BEEF-vdW on rev-vdW-DF2 geometries run on unmodified ruthenium (0001), ordered monolayer of the thiol C6H6S (R-SH → RS* + ½ H2, R = phenyl), packing density 3.97 molecules/nm², 2 per supercell (remark: not checked against measurements) finished: SAM formation energy per molecule vs the unfunctionalized surface and gas-phase precursor (negative if exothermic) = -2.01 eV, substrate work function before coating = 5.24 eV
LAK on r²SCAN geometries run on low-density amorphous structure of InGaZnO4 at 5.24 grams per cubic centimetre, O atom (of a hydroxyl; neighbours Zn at 1.97 Å (which has 5 O), In at 2.14 Å (6 O); H at 0.978 Å; 0.98 Å from the defect) at interstitial H (charge -1; as a hydroxyl; nearest metals Zn at 2.5 Å, In at 2.7 Å, In at 2.9 Å, Zn at 3.0 Å and In at 3.4 Å) (remark: such values missed their lab check; a learned potential made the glass; the structure isn't a minimum in HSE06; it may ionize in a larger cell; metals trap two of the electrons, and in HSE06 such forms are almost never as stable as charge +1; the sign means little, as η is near 1) finished: ¹⁷O quadrupolar coupling constant C_Q = -5.48 MHz, EFG tensor asymmetry = 0.95
PBEsol + Boltzmann transport run on O-covered PdSi(010) (MnP structure type), 14.6 O atoms nm⁻², random deposition followed by annealing, averaged over 2 configurations, surface cell area 137 Å² (remark: the same calculation in r2SCAN missed its lab check on pure metals) finished: fraction of drift momentum lost in surface scattering, 1 - p (0 if specular) = 0.837, current-direction-averaged slope of film resistivity versus inverse thickness per surface, thick-film limit = 19.59 μΩ cm nm, (ρ_film − ρ_0)·t/2 for a thick film with two identical surfaces, j ∥ [100] = 13.73 μΩ cm nm, (ρ_film − ρ_0)·t/2 for a thick film with two identical surfaces, j ∥ [001] = 25.51 μΩ cm nm
HSE06 on r²SCAN geometries run on non-crystalline In–Ga–Zn oxide with [In]:[Ga]:[Zn] = 1:1:4, O atom (neighbours Ga at 1.94 Å (which has 4 O), Zn at 2.00 Å (4 O), Zn at 2.03 Å (4 O), Zn at 2.09 Å (4 O); 2.73 Å from the defect) at an O vacancy (charge +1; the missing O was bonded to 1 In, 1 Ga and 2 Zn; nearest metals Ga at 1.8 Å, Zn at 2.2 Å, In at 2.5 Å, Zn at 2.6 Å and Zn at 3.2 Å) (remark: a learned potential made the glass; this form is never the stable one in HSE06) finished: atomic s spin population ρ_s in the PAW sphere = 0.007 electrons, spin-up minus spin-down p occupancy of the atom's PAW sphere = 0.061 electrons
r²SCAN-D4//ωB97X-D3(BJ) run on gas-phase dissociative electron attachment e⁻ + GaPhCl2 → GaPhCl⁻ + Cl (remark: not checked against measurements) finished: thermochemical onset at 0 K = 2.33 eV
ωB97M-V//PBE0-D3(BJ) run on the gas-phase reaction tmeda → CH3N(CH3)CHCH2 + HN(CH3)2, tmeda: tetramethylethylenediamine (remark: this method missed its lab check on main-group barriers) finished: one-step enthalpy of activation, 298 K = 259.0 kJ/mol
HSE06+rVV10 on r²SCAN+rVV10 geometries run on single Mn atom on free-standing ML 1H-WS2 with an in-plane S divacancy, both vacancies in the top face at adjacent sites (remark: not checked against measurements; assumes that the spin changes freely) finished: top-to-bottom penetration barrier (E_b) from the as-landed adsorbed state = 4.92 eV, through-layer migration barrier for an atom landing on the lower face, relative to its landing site = 3.26 eV
r²SCAN+rVV10 on r²SCAN geometries run on single interstitial Ir atom in a-Si3N4, ground-state site in each structural model, averaged over models (remark: not checked against measurements; a learned potential made the glass; the guest binds to a flaw of the glass in some cells) finished: (+2/+1) double donor level above the valence band = 0.17 eV, (+1/-1) transition level above the valence band = 1.18 eV
r²SCAN on r²SCAN+rVV10 geometries run on organosilicate glass (SiCOH) with one methyl group to three Si (modelled as Si30C10O55H30), one H2O molecule (remark: not checked against measurements; the glass is a bond-switching model) finished: binding energy at the deepest site in the host (free gas as zero, negative if bound, median across 5 cells) = -0.34 eV
transition-state theory on RPBE//r²SCAN+rVV10 run on bare AlN(10-10), etch step CH2F2(g) → CH2 (on 1 N) + 2 F (each on 1 Al) (CH2F2 breaking its C-F bond), 0.93 nm² cell (remark: not checked against measurements) finished: log₁₀ of the barrier-crossing rate (s⁻¹ per free site) from the gas phase at 250 °C and 1 Torr = -3.3, log₁₀ of the barrier-crossing rate (s⁻¹ per free site) from the gas phase at 600 °C and 1 Torr = -1.1, log10 of the rate constant in s⁻¹ for reaction from the adsorbed state at 25 °C = 2.6
transition-state theory on optB88-vdW//r²SCAN+rVV10 (no better than guessing on published processes) run on bare Mo(110) versus amorphous Si3N4 with 4.3 NH2 and 4.3 NH per nm², initial uptake of bis(ethylbenzene)molybdenum after the inhibitor (dimethylamino)trimethylsilane (100 Pa; a layer with a one-molecule gap in each cell wherever it stays), precursor at 10 Pa (remark: r2SCAN+rVV10 missed its lab check on sticking probabilities; first steps on ideal surfaces, not a film's selectivity; one patch of a glass that a learned potential made; the slab has a lower form; this approach missed its lab check on selectivity; uptake on Mo(110) may be too high; uptake on Si3N4 is rough) finished: log10 of the ratio of the uptake rate on Mo(110) to that on Si3N4 at 150 °C = 14.7, log10 of the ratio of the uptake rate on Mo(110) to that on Si3N4 at 250 °C = 13.2, log10 of the ratio of the uptake rate on Mo(110) to that on Si3N4 at 350 °C = 12.2
B2GP-PLYP-D3(BJ)//ωB97X-D3(BJ) run on gaseous Te(SiH3)2, name: bis(silyl)tellurium (remark: not checked against measurements) finished: vertical IE = 8.47 eV, IE_ad = 8.15 eV, adiabatic electron affinity EA_ad = 0.19 eV, anion vertical detachment energy = 1.67 eV
PBE0-D3(BJ)//ωB97X-D3(BJ) run on gas-phase dissociative electron attachment e⁻ + SiI(OMe)2 → SiI(OMe)⁻ + OCH3 (remark: not checked against measurements) finished: thermochemical onset at 0 K = 1.96 eV
r2SCAN run on β-silicon nitride, Ir interstitial defect, M_tot = 1 μ_B at q = +2, M_tot = 2 μ_B at q = +1 (remark: the carrier changes its orbital on the way; from an extrapolated curve; such barriers missed their lab check, and real ones can be far lower) finished: classical barrier for hole capture at charge state +1 (configuration-coordinate diagram) = 0.00 eV
PBE0-D3(BJ)//ωB97X-D3(BJ) run on gas-phase reaction SiCl(CH3)3 + Si(NH2)4 → Si(CH3)3(NH2) + SiCl(NH2)3, second reactant: a molecular model of an amino group; surface modeled: silicon nitride (remark: not checked against measurements) finished: enthalpy change from reactants to products at 298 K = 15.4 kJ/mol
DD-RSH-CAM run on alpha-aluminum fluoride (R-3c), Mo interstitial defect (remark: a lower state may be missing; less sure for a partly filled d or f shell; the carriers may be the host's own; a charge may not be stable; the host's gap may be too wide; this method missed its lab check) finished: (+4/+3) transition level above the valence band = 3.59 eV, (+4/+3) transition level below the conduction band = 11.92 eV
r²SCAN-D4//rev-vdW-DF2 run on gaseous Al2(C6H11O)2Cl4 in the saturated vapor over solid Al2(C6H11O)2Cl4 (C6H11O has SMILES [O-]C1CCCCC1), molecular crystal in the P-1 structure, primitive cell of 1 formula unit (remark: the same calculation in rev-vdW-DF2 missed its lab check on differences between like compounds; melting and decomposition are ignored; this method overstates metal-organics' vapor pressures, on average over tenfold) finished: mole fraction x at the 1 Torr vapor-pressure temperature = 1
r²SCAN+rVV10//rev-vdW-DF2 run on the reaction HN(CH3)2* → N(CH3)2* + H* on Al-terminated γ-TiAl(110) (remark: the same calculation in rev-vdW-DF2 missed its lab check; the slab's lower magnetic state isn't used) finished: intrinsic activation energy of the surface step, from the adsorbed reactant = 1.19 eV, transition-state energy relative to the gas-phase reactant = -0.07 eV
r²SCAN + Boltzmann transport with a constant relaxation time run on Chevrel-phase YMo6S8, structure optimized with r2SCAN (remark: this method missed its lab check on Hall coefficients for a constant mean free path; so anisotropic that a polycrystal's value can lie far from the mean) finished: low-field ordinary Hall constant at 295 K for a field applied along the a direction (positive if hole-like) = 13.6 ×10⁻¹⁰ m³/C, low-field ordinary R_H (295 K, H ∥ c) = 55.2 ×10⁻¹⁰ m³/C, orientation-averaged normal Hall coefficient at 295 K (low field, negative for n-type conduction) = 27.5 ×10⁻¹⁰ m³/C
a mean-field microkinetic model on optB88-vdW//rev-vdW-DF2 (worse than guessing on published processes) run on thermal-mode ALD of MoSi2, step 1 MoCl5, step 2 SiH3N(CH3)2, on the Si-terminated tetragonal MoSi2(112) growth surface, doses: 10 Pa for 2 s then 100 Pa for 10 s, with 5 s purges (remark: this model missed its lab check; some by-products' volatility is assumed; saturation is unsure, as dense layers rebuild the surface; etching, with solid C favoured; that may be false, as this functional puts deposition too far uphill; the amount may depend on the film's assumed reach) finished: net number of Mo atoms deposited per unit area per cycle at 400 °C = -5.0 atoms/nm², net number of Si atoms deposited per unit area per cycle at 400 °C = -10 atoms/nm²
DD-PBE0 run on F on O's site in amorphous In-Ga oxide (In:Ga = 2:1), at an O site originally bonded to Ga at 1.92 Å, Ga at 1.93 Å, In at 2.12 Å, In at 2.17 Å (remark: a learned potential made the glass; not checked against measurements; one site in one model) finished: ΔE_rxn of O vacancy filling (½F2 reference, charge 0 → +1, E_F = E_C, negative when favored) = -4.55 eV, ΔE_rxn of O vacancy filling (½F2 reference, charge +2 → +1, E_F = E_C, negative when favored) = -4.70 eV
HISS run on interstitial O in amorphous In-Ga-Zn-O with an In:Ga:Zn atomic ratio of 2:3:1, local structure when q = 0: peroxide unit, O–Ga/O–In = 1.94/2.12 Å for one O and 2.00/2.61 Å for the other, E_C − E_F = 0, energy referred to ½O2 (remark: a learned potential made the glass; not checked against measurements, and a related check on crystals missed; one site in one model; includes a lasting rearrangement of the glass) finished: energy of formation for charge state -2 = -2.68 eV
r²SCAN + Landauer transport run on Pd3Si-terminated Fe2P-type Pd2Si(0001) / 2.8 O atoms per nm² / Pd3Si2-terminated Fe2P-type Pd2Si(0001) junction, stack order bottom → top, close-packed atomic rows parallel, both electrodes aligned (remark: this method missed its lab check on sharp joins of pure metals; an idealized interface; may not be converged; a lower structure may exist) finished: ASR (area-specific resistance) = 2.00 fΩ m², average electron reflection coefficient = 48.8 %, ballistic Landauer conductance per unit area = 0.2435 ×10¹⁵ S/m²
r2SCAN run on Ga-site-doped GaAs (F-43m) with 3.4×10²⁰ Ge atoms per cm³ (1.56% of that sublattice), regularly spaced neutral dopants, constrained to the pristine r2SCAN cell, no SO coupling (remark: the same calculation in HSE06 missed its lab check; the sampled k-points may miss some valleys) finished: upward shift of the absorption onset energy (pristine host, same electron density, uniform neutralising background) = 0.663 eV, optical effective mass for the same electron doping modelled by a uniform neutralising background instead of dopants = 0.176 mₑ, unscreened plasma energy ħω_p of the undoped host at the same electron density in jellium = 1.64 eV